DFT results

Within DFT-HSE06, RaCd₂Sb₂ in P3̄m1 (at 6 GPa) is found to have a length of lattice vector a of 4.671 Å, a c of 7.987 Å, a ρ_calc of 7.639 g/cc, a mean distance to the closest neighbouring atom of 2.947 Å, a shortest Sb–neighbor distance in the first coordination shell of 2.826 Å and a largest Sb–ligand distance in the first coordination shell of 2.907 Å. ZrTi₂O₆ in Cm (at 5 GPa) was studied in DFT-r2SCAN, where its length of lattice vector a equals 9.745 Å, its lattice parameter b equals 3.623 Å, its c equals 6.569 Å, its ρ_calc equals 4.639 g/cc, its mean distance to the closest neighbouring atom equals 1.873 Å and its shortest Zr–neighbor distance in the first coordination shell equals 2.041 Å. In the lab, ZrTi2O6 (srilankite, Pbcn) at ambient pressure shows a density of 4.77 g/cm³. CdGaSbS in R3m was studied in DFT-HSE06, where its length of lattice vector a equals 4.267 Å, its c equals 20.77 Å, its ρ_calc equals 5.113 g/cc, its mean distance to the closest neighbouring atom equals 2.480 Å and its average distance between S and its 4 nearest neighbours equals 2.550 Å. Within DFT-r2SCAN, Sr₂TiRuO₆ in I4/m is found to have a length of lattice vector a of 5.528 Å, a c of 7.850 Å, a ρ_calc of 5.817 g/cc, a mean distance to the closest neighbouring atom of 2.095 Å, a shortest Ti–neighbor distance in the first coordination shell of 1.949 Å and a largest Ti–ligand distance in the first coordination shell of 1.951 Å. Within DFT-r2SCAN, MgZn₂O₃ in P3m1 (under biaxial strain of +1.5% in the (0001) plane) is found to have a length of lattice vector a of 3.276 Å, a c of 7.787 Å, a ρ_calc of 4.660 g/cc, a mean distance to the closest neighbouring atom of 1.979 Å, a shortest O–neighbor distance in the first coordination shell of 1.976 Å and a largest O–ligand distance in the first coordination shell of 1.996 Å. Within DFT-r2SCAN, Ge₂Sn₄SiC in Amm2 (+0.8% uniaxial strain parallel to [100]) is found to have a length of lattice vector a of 4.158 Å, a lattice parameter b of 8.251 Å, a c of 11.75 Å, a ρ_calc of 5.438 g/cc, a mean distance to the closest neighbouring atom of 2.338 Å and a shortest Ge–neighbor distance in the first coordination shell of 2.071 Å. ordered Sn₀.₂₅Ge₀.₇₅ in I4̄2d was studied in DFT-r2SCAN, where its length of lattice vector a equals 5.911 Å, its c equals 11.76 Å, its ρ_calc equals 5.444 g/cc and its mean distance to the closest neighbouring atom equals 2.515 Å. Within DFT-HSE06, ordered CdS₀.₂₅Te₀.₇₅ in Amm2 is found to have a length of lattice vector a of 4.524 Å, a lattice parameter b of 9.058 Å, a c of 12.77 Å, a ρ_calc of 5.489 g/cc and a mean distance to the closest neighbouring atom of 2.699 Å. ordered Mg₀.₂₅Cd₀.₇₅Te in P3m1 (+1% uniaxial strain parallel to [11̄00]) was studied in DFT-HSE06, where its length of lattice vector a equals 4.653 Å, its c equals 15.08 Å, its ρ_calc equals 5.158 g/cc, its mean distance to the closest neighbouring atom equals 2.828 Å, its shortest Cd–neighbor distance in the first coordination shell equals 2.838 Å and its largest Cd–ligand distance in the first coordination shell equals 2.848 Å. Within DFT-r2SCAN, YVOSe₂ in C2/m (at 2.5 GPa) is found to have a length of lattice vector a of 11.51 Å, a lattice parameter b of 3.661 Å, a c of 8.329 Å, a ρ_calc of 5.943 g/cc, a mean distance to the closest neighbouring atom of 2.317 Å and a shortest V–neighbor distance in the first coordination shell of 1.993 Å. Within DFT-r2SCAN, BaNbP₂O₈ in C2/m (+2.25% uniaxial strain parallel to [100]) is found to have a length of lattice vector a of 8.607 Å, a lattice parameter b of 5.291 Å, a c of 7.840 Å, a ρ_calc of 3.920 g/cc, a mean distance to the closest neighbouring atom of 1.673 Å and a shortest P–neighbor distance in the first coordination shell of 1.508 Å. Within DFT-r2SCAN, ordered MgSi₀.₇₅Ge₀.₂₅N₂ in P1 (-1.2% uniaxial strain parallel to [010]) is found to have a length of lattice vector a of 5.034 Å, a lattice parameter b of 5.263 Å, a c of 6.529 Å, a ρ_calc of 3.515 g/cc, a mean distance to the closest neighbouring atom of 1.828 Å and a shortest Si–neighbor distance in the first coordination shell of 1.736 Å. ordered Ga₀.₂₅Al₀.₇₅As in P2/m was studied in DFT-r2SCAN, where its length of lattice vector a equals 5.984 Å, its lattice parameter b equals 3.758 Å, its c equals 6.536 Å, its ρ_calc equals 5.088 g/cc, its mean distance to the closest neighbouring atom equals 2.627 Å and its conventional unit cell angle β equals 90.08 deg. Ca6Se3O2 in C2/m was studied in DFT-r2SCAN, where its length of lattice vector a equals 6.594 Å, its lattice parameter b equals 11.83 Å, its c equals 6.697 Å, its ρ_calc equals 3.386 g/cc, its mean distance to the closest neighbouring atom equals 2.592 Å and its conventional unit cell angle β equals 107.0 deg. Within DFT-r2SCAN, Nb₃CuAu₂Zn₆ in Cmmm (-1.2% uniaxial strain parallel to [010]) is found to have a length of lattice vector a of 4.037 Å, a lattice parameter b of 11.91 Å, a c of 7.610 Å, a ρ_calc of 10.24 g/cc, a mean distance to the closest neighbouring atom of 2.684 Å and a shortest Cu–neighbor distance in the first coordination shell of 2.654 Å. ScAlGe in I4/mmm was studied in DFT-r2SCAN, where its length of lattice vector a equals 3.950 Å, its c equals 13.73 Å, its ρ_calc equals 4.482 g/cc and its mean distance to the closest neighbouring atom equals 2.744 Å.